A defect pair of Mg-site B and Mg-site Ti in MgO (in its lowest form at each charge) was studied in DD-r2SCAN (remark: the supercell may bias an open shell's anisotropy; not checked against measurements), where its min eig(P<sub>ij</sub>), elastic dipole tensor, q = +1, E<sub>F</sub> − E<sub>VBM</sub> = 0 (positive for expansion) equals 4.3 eV, its intermediate principal value of the elastic dipole tensor (positive = expansive) for charge state +1, Fermi level at the VBM equals 7.3 eV and its highest elastic dipole principal value for the defect with charge +1, Fermi level at the top of the valence band (expansion positive) equals 11.2 eV.

La on Hf's site next to Ta on Hf's site in monoclinic HfO2 in P21/c (in its lowest form at each charge) was studied in DD-r2SCAN (remark: the supercell may bias an open shell's anisotropy; not checked against measurements), where its min eig(P<sub>ij</sub>), elastic dipole tensor, q = -1, E<sub>F</sub> − E<sub>VBM</sub> = 0 (positive for expansion) equals 11.8 eV, its intermediate principal value of the elastic dipole tensor (positive = expansive) for charge state -1, Fermi level at the VBM equals 17.3 eV and its highest elastic dipole principal value for the defect with charge -1, Fermi level at the top of the valence band (expansion positive) equals 22.7 eV.

A defect pair of Si-site B and the Si vacancy in 4H-SiC (in its lowest form at each charge) was studied in DFT-r2SCAN (remark: the spin is unsure; not checked against measurements), where its min eig(P<sub>ij</sub>), elastic dipole tensor, q = -1, E<sub>F</sub> − E<sub>VBM</sub> = 0 (positive for expansion) equals -9.2 eV, its intermediate principal value of the elastic dipole tensor (positive = expansive) for charge state -1, Fermi level at the VBM equals -2.5 eV and its highest elastic dipole principal value for the defect with charge -1, Fermi level at the top of the valence band (expansion positive) equals -1.5 eV.

A defect pair of Ge-site As and Ge-site As in rutile GeO<sub>2</sub> (in its lowest form at each charge) was studied in DD-r2SCAN (remark: the pair may not be bound; not checked against measurements), where its min eig(P<sub>ij</sub>), elastic dipole tensor, q = +2, E<sub>F</sub> − E<sub>VBM</sub> = 0 (positive for expansion) equals -4.5 eV, its intermediate principal value of the elastic dipole tensor (positive = expansive) for charge state +2, Fermi level at the VBM equals -1.7 eV and its highest elastic dipole principal value for the defect with charge +2, Fermi level at the top of the valence band (expansion positive) equals -0.9 eV.

A defect pair of Si-site Ga and an interstitial K atom in alpha-quartz SiO<sub>2</sub> (in its lowest form at each charge) was studied in DD-r2SCAN (remark: depends on the cell's size; not checked against measurements), where its algebraically smallest eigenvalue of P<sub>ij</sub>, the elastic dipole tensor, in the 0 charge state (positive if the crystal expands) equals 6.9 eV, its median of the three elastic dipole tensor eigenvalues for the defect with charge 0 (positive when the crystal tends to expand) equals 8.6 eV and its largest principal value of the elastic dipole tensor in charge state 0 (positive for lattice expansion) equals 16.0 eV.

Within DFT-HSE06, Ca on Al's site next to Si on Al's site in wurtzite AlN in P63mc (in its lowest form at each charge) (remark: not checked against measurements) is found to have an algebraically smallest eigenvalue of P<sub>ij</sub>, the elastic dipole tensor, in the 0 charge state (positive if the crystal expands) of 8.1 eV, a median of the three elastic dipole tensor eigenvalues for the defect with charge 0 (positive when the crystal tends to expand) of 11.7 eV and a largest principal value of the elastic dipole tensor in charge state 0 (positive for lattice expansion) of 15.1 eV.

A defect pair of Zr-site Sr and an interstitial H atom in monoclinic ZrO<sub>2</sub> in P2<sub>1</sub>/c, No. 14 (in its lowest form at each charge) was studied in DFT-r2SCAN (remark: the pair may not be bound; not checked against measurements), where its min eig(P<sub>ij</sub>), elastic dipole tensor, q = -3, E<sub>F</sub> − E<sub>VBM</sub> = 0 (positive for expansion) equals 15.6 eV, its intermediate principal value of the elastic dipole tensor (positive = expansive) for charge state -3, Fermi level at the VBM equals 17.3 eV and its highest elastic dipole principal value for the defect with charge -3, Fermi level at the top of the valence band (expansion positive) equals 28.7 eV.

A defect pair of a substitutional S dopant and a substitutional S dopant in Si (in its lowest form at each charge) was studied in DFT-r2SCAN, where its min eig(P<sub>ij</sub>), elastic dipole tensor, q = +2, E<sub>F</sub> − E<sub>VBM</sub> = 0 (positive for expansion) equals -5.6 eV, its intermediate principal value of the elastic dipole tensor (positive = expansive) for charge state +2, Fermi level at the VBM equals -5.6 eV and its highest elastic dipole principal value for the defect with charge +2, Fermi level at the top of the valence band (expansion positive) equals 13.6 eV.

Within DFT-HSE06, a defect pair of In-site Mg and O-site N in bixbyite In<sub>2</sub>O<sub>3</sub> (in its lowest form at each charge) (remark: the pair may not be bound; the supercell may bias an open shell's anisotropy; not checked against measurements) is found to have a min eig(P<sub>ij</sub>), elastic dipole tensor, q = -1, E<sub>F</sub> − E<sub>VBM</sub> = 0 (positive for expansion) of -1.3 eV, an intermediate principal value of the elastic dipole tensor (positive = expansive) for charge state -1, Fermi level at the VBM of -0.6 eV and a highest elastic dipole principal value for the defect with charge -1, Fermi level at the top of the valence band (expansion positive) of 0.3 eV.

A defect pair of O-site Cl and the O vacancy in cubic Cu<sub>2</sub>O in Pn-3m, No. 224 (in its lowest form at each charge) was studied in DFT-r2SCAN (remark: not checked against measurements), where its min eig(P<sub>ij</sub>), elastic dipole tensor, q = -1, E<sub>F</sub> − E<sub>VBM</sub> = 0 (positive for expansion) equals -16.1 eV, its intermediate principal value of the elastic dipole tensor (positive = expansive) for charge state -1, Fermi level at the VBM equals -11.4 eV and its highest elastic dipole principal value for the defect with charge -1, Fermi level at the top of the valence band (expansion positive) equals -6.9 eV.

Within DFT-HSE06, interstitial In in ZrSiO4 in I41/amd (in the lowest form on its migration path) (remark: a rival form or path lies close; not checked against measurements) is found to have a min eig(P<sub>ij</sub>), elastic dipole tensor, q = +3, E<sub>F</sub> − E<sub>VBM</sub> = 0 (positive for expansion) of 20.5 eV, an intermediate principal value of the elastic dipole tensor (positive = expansive) for charge state +3, Fermi level at the VBM of 24.2 eV and a highest elastic dipole principal value for the defect with charge +3, Fermi level at the top of the valence band (expansion positive) of 37.0 eV.

The Sn–vacancy pair in Ag (in the lowest form on its migration path) was studied in RPBE (remark: a rival form or path lies close; the same calculation in PBEsol missed its lab check), where its P<sub>min</sub>, lowest principal value of the elastic dipole tensor P<sub>ij</sub> (P > 0 for expansion) equals 0.3 eV, its intermediate eigenvalue of the elastic dipole tensor (positive for lattice expansion) equals 0.5 eV and its largest principal value of the elastic dipole tensor (positive for lattice expansion) equals 0.7 eV.

Within DFT-r2SCAN, a defect pair of a substitutional Al dopant and a substitutional Ge dopant in diamond (C) (in its lowest form at each charge) is found to have a min eig(P<sub>ij</sub>), elastic dipole tensor, q = +1, E<sub>F</sub> − E<sub>VBM</sub> = 0 (positive for expansion) of 20.2 eV, an intermediate principal value of the elastic dipole tensor (positive = expansive) for charge state +1, Fermi level at the VBM of 64.9 eV and a highest elastic dipole principal value for the defect with charge +1, Fermi level at the top of the valence band (expansion positive) of 64.9 eV.

A defect pair of Zn-site Na and Zn-site Si in ZnO (in its lowest form at each charge) was studied in DFT-r2SCAN (remark: not checked against measurements), where its min eig(P<sub>ij</sub>), elastic dipole tensor, q = +1, E<sub>F</sub> − E<sub>VBM</sub> = 0 (positive for expansion) equals 1.3 eV, its intermediate principal value of the elastic dipole tensor (positive = expansive) for charge state +1, Fermi level at the VBM equals 3.1 eV and its highest elastic dipole principal value for the defect with charge +1, Fermi level at the top of the valence band (expansion positive) equals 5.3 eV.

Interstitial Zr in cubic Sc2O3 in Ia-3 (in the lowest form on its migration path) was studied in DFT-HSE06 (remark: not checked against measurements), where its min eig(P<sub>ij</sub>), elastic dipole tensor, q = +4, E<sub>F</sub> − E<sub>VBM</sub> = 0 (positive for expansion) equals 17.0 eV, its intermediate principal value of the elastic dipole tensor (positive = expansive) for charge state +4, Fermi level at the VBM equals 18.3 eV and its highest elastic dipole principal value for the defect with charge +4, Fermi level at the top of the valence band (expansion positive) equals 21.6 eV.

Within DD-r2SCAN, a defect pair of Al-site Hf and Al-site Y in alpha-Al<sub>2</sub>O<sub>3</sub> in R-3c, No. 167 (in its lowest form at each charge) (remark: not checked against measurements) is found to have a min eig(P<sub>ij</sub>), elastic dipole tensor, q = -1, E<sub>F</sub> − E<sub>VBM</sub> = 0 (positive for expansion) of 38.4 eV, an intermediate principal value of the elastic dipole tensor (positive = expansive) for charge state -1, Fermi level at the VBM of 49.0 eV and a highest elastic dipole principal value for the defect with charge -1, Fermi level at the top of the valence band (expansion positive) of 60.7 eV.